Task: estimate the r2SCAN result for La2PdSn2 (space group C2/m, No. 12).
Answer: free-carrier plasma frequency 1.72 eV, Fermi velocity vF (rms) 2.47 ×10⁵ m/s, interconnect figure of merit ρλ 45.1 ×10⁻¹⁶ Ω m², ωp,min 1.55 eV, largest principal value of ωp 1.82 eV and ρλ product along the best axis 40.6 ×10⁻¹⁶ Ω m²

Q: What does r²SCAN+rVV10 give for C10H10Br2Cl4CuN2 (space group C2/c)?
A: The saturation magnetic polarisation Js is 0.029 T.

Q: What does r2SCAN give for AgCa4Sn3 (space group P4/mmm, No. 123)?
A: The average Bader volume of Ca is 15.1 Å^3, the average Bader volume of Ag is 33.1 Å^3 and the average Bader volume of Sn is 41.8 Å^3.

Task: estimate the HSE06 result for As4CoCu3La2 (space group P-4m2, No. 115).
Answer: calculated band gap 0.00 eV

Task: estimate the r²SCAN+rVV10 result for NaCuBr4 (space group P21/c).
Answer: me* at 6° from the ab-plane normal 0.63 m_e, electron effective mass at 6° from the a axis 0.97 m_e and b-axis electron effective mass 2.4 m_e

Task: estimate the r²SCAN+U result for CoCu2O3 (space group Pmmn, No. 59).
Answer: bulk modulus B0 114 GPa

Task: estimate the HSE06 result for BaF4 (space group P21/m, No. 11).
Answer: calculated band gap 3.13 eV

Task: estimate the r2SCAN result for AgCd2CuF8 (space group P-1, No. 2).
Answer: electron effective mass along an axis tilted 18 degrees from [1−10] 13 m_e and electron effective mass along an axis tilted 8 degrees from [110] 34 m_e